Simulation summary

bare Mo(110) against amorphous Si₃N₄ having 4.3 NH₂ and 4.3 NH sites per nm², initial uptake of bis(tert-butylimido)bis(dimethylamido)molybdenum after the inhibitor acetylacetone (enol) (100 Pa; a full layer wherever it stays), precursor supplied at 10 Pa | transition-state theory on rev-vdW-DF2//r2SCAN+rVV10 (no better than guessing on published processes) (remark: this method missed its lab check on sticking probabilities; first steps on ideal surfaces, not a film's selectivity; one patch of a glass that a learned potential made; the slab has a lower form; this approach missed its lab check on selectivity; uptake on Mo(110) may be too low) | log10 of the uptake rate ratio of Mo(110) to Si₃N₄ at 150 °C: -50.7 | log10 of the uptake rate ratio of Mo(110) to Si₃N₄ at 250 °C: -41.3 | log10 of the uptake rate ratio of Mo(110) to Si₃N₄ at 350 °C: -34.8